DFT results

V<sub>4</sub>GaGeN<sub>2</sub> (space group P-6m2) / r2SCAN / absorption of a small sphere in water (400 to 700 nm): 16 μm²/μm³ / absorption of a small sphere in water (700 to 1350 nm): 5.0 μm²/μm³
Tm<sub>2</sub>Ni<sub>2</sub>Al (space group Immm) / r2SCAN / absorption of a small sphere in water (400 to 700 nm): 19 μm²/μm³ / absorption of a small sphere in water (700 to 1350 nm): 5.5 μm²/μm³
SrPtAg (space group P2<sub>1</sub>/c) / r2SCAN / absorption of a small sphere in water (400 to 700 nm): 20 μm²/μm³ / absorption of a small sphere in water (700 to 1350 nm): 8.1 μm²/μm³
BaCaRu<sub>2</sub>Ge<sub>2</sub> (space group P4mm) / r2SCAN / absorption of a small sphere in water (400 to 700 nm): 17 μm²/μm³ / absorption of a small sphere in water (700 to 1350 nm): 6.6 μm²/μm³
La<sub>3</sub>Ga<sub>5</sub> (space group Cmcm) / r2SCAN / absorption of a small sphere in water (400 to 700 nm): 16 μm²/μm³ / absorption of a small sphere in water (700 to 1350 nm): 5.0 μm²/μm³
Y3Au7Si4 (space group C2/m) / r2SCAN / absorption of a small sphere in water (400 to 700 nm): 14 μm²/μm³ / absorption of a small sphere in water (700 to 1350 nm): 5.0 μm²/μm³
Ta<sub>3</sub>Nb<sub>3</sub>Sb<sub>2</sub> (space group Pmm2) / r2SCAN / absorption of a small sphere in water (400 to 700 nm): 9.8 μm²/μm³ / absorption of a small sphere in water (700 to 1350 nm): 3.8 μm²/μm³
AlB2-type BaGa<sub>2</sub> (space group P6/mmm) / r2SCAN / absorption of a small sphere in water (400 to 700 nm): 15 μm²/μm³ / absorption of a small sphere in water (700 to 1350 nm): 5.9 μm²/μm³
LaZn<sub>2</sub>Ge<sub>2</sub> (space group P4/nmm) / r2SCAN / absorption of a small sphere in water (400 to 700 nm): 12 μm²/μm³ / absorption of a small sphere in water (700 to 1350 nm): 4.1 μm²/μm³
La<sub>2</sub>InSi<sub>2</sub> (space group Pbam) / r2SCAN / absorption of a small sphere in water (400 to 700 nm): 15 μm²/μm³ / absorption of a small sphere in water (700 to 1350 nm): 4.7 μm²/μm³
Ca<sub>2</sub>Rh<sub>3</sub>PdSb<sub>4</sub> (space group P-4m2) / r2SCAN / absorption of a small sphere in water (400 to 700 nm): 29 μm²/μm³ / absorption of a small sphere in water (700 to 1350 nm): 6.8 μm²/μm³
Rh<sub>6</sub>IrAl (space group P4/mmm) / r2SCAN / absorption of a small sphere in water (400 to 700 nm): 8.2 μm²/μm³ / absorption of a small sphere in water (700 to 1350 nm): 1.8 μm²/μm³